Simulation summary

Crystal, Space group, System, Method, Remark, Result
clean (110) surface of molybdenum, -, "tricarbonyl(cycloheptatriene)molybdenum adsorbed on a full inhibitor layer of butanal (bound by butanal → C4H7O* + ½ H2; 5.9 per nm²), simulation cell cross-section 1.54 nm²", r2SCAN+rVV10, not checked against measurements, molecular ΔE_ads (negative for binding) -0.59 eV
a free-standing (101) film of 8 cation layers cut from monoclinic (P21/c) HfO2, -, bare, r2SCAN+rVV10, not checked against measurements; the k-mesh can miss a band edge, "electron affinity (EA) based on the bulk conduction band edge, averaged over the top and bottom surfaces 1.75 eV"
bare Cu(111), -, "reaction [C2H3O2]* + Hf(NEtMe)4 → NEtMe* + [C2H3O2]Hf(NEtMe)3* (Hf(NEtMe)4 = tetrakis(ethylmethylamido)hafnium) at a full inhibitor layer of acetic acid (bound by AcOH → C2H3O2* + ½ H2; 6.7 per nm²), less one molecule per cell,, 1.48 nm² cell, gas at 10 Pa", transition-state theory on r2SCAN+rVV10, not checked against measurements; an unconfirmed saddle; with estimated vibrations, "log10 of the prefactor of the reaction from the adsorbed state in s⁻¹ at 250 °C 12.4; log10 of the surface reaction rate constant relative to the adsorbed state, k in s⁻¹, T = 250 °C -1.6"
"amorphous Si₄₆N₃₂C₂₆H₂₈ (SiCN:H, [H] = 21 at.%)", -, "one Ar atom, one cell's bottleneck, ring composition 11 Si, 5 C, 6 N, center 1.69 Å from the nearest unperturbed host atom, shortest guest–host distance 2.24 Å (Ar–H)", r2SCAN+rVV10, not checked against measurements; the glass is a bond-switching model, "percolation barrier for permeation through the glass, measured from the free gas 0.82 eV; energy barrier for diffusion along the easiest path through the glass (highest point minus lowest-energy site) 1.00 eV; zero-point energy correction to the permeation barrier 0.02 eV"
N₂O adsorbed on the Ru(0001)(2×2)-O surface with O in hcp hollows at 1/4 ML, -, associative (non-dissociative) adsorption at 0.99 nm⁻², r2SCAN+rVV10, "at best metastable, as a reacted form is lower in r2SCAN+rVV10", net QTAIM charge of the adsorbate -0.11 e; change in surface work function due to the adsorbate -0.22 eV
C, Fd-3m, "Moᵢ, charge-neutral", r2SCAN + T-matrix and Boltzmann transport, this method missed its lab check, "phonon thermal conductivity at 300 K and a defect density of 1 × 10¹⁷ cm⁻³ 2310 W/m-K; lattice thermal conductivity at 300 K for a defect concentration of 1 × 10¹⁸ cm⁻³ 2080 W/m-K; lattice heat conductivity for 1 × 10¹⁹ defects per cubic centimeter at 300 K 1290 W/m-K; lattice thermal conductivity κL (300 K, 1e20 defects/cm³) 402 W/m-K"
amorphous Al₂O₃ with 7.2 OH/nm², -, "reaction [C2H5O]* + MoOCl4 → Cl* + [C2H5O]MoOCl3 at a full inhibitor layer of ethanol (bound by EtOH + OH* → C2H5O* + H2O; 5.4 per nm²), less one molecule per cell,, A = 1.11 nm², P = 10 Pa", transition-state theory on rev-vdW-DF2//r2SCAN+rVV10, not checked against measurements; an unconfirmed saddle; one patch of a glass that a learned potential made; the slab has a lower form; with estimated vibrations, "Arrhenius activation energy for reaction from the adsorbed state (400 °C) 0.64 eV; log10 of the surface reaction rate constant relative to the adsorbed state, k in s⁻¹, T = 400 °C 8.4; log10 of the reaction probability at 400 °C -3.6"
reaction Ti(Cp)* + H* → Ti* + CpH* on Al-terminated γ-TiAl(110), -, -, harmonic transition-state theory on RPBE//rev-vdW-DF2, "only an estimate, as no saddle converged", "log10 of the forward rate constant in site⁻¹ s⁻¹ at 200 °C and unit coverages -16.4; log10 of the forward rate constant in site⁻¹ s⁻¹ at 300 °C and unit coverages -11.2; log10 of the forward rate constant in site⁻¹ s⁻¹ at 400 °C and unit coverages -7.5; log10 of the reverse rate coefficient in s⁻¹ per surface site at 300 °C, for unit coverages of the reacting species 13.0"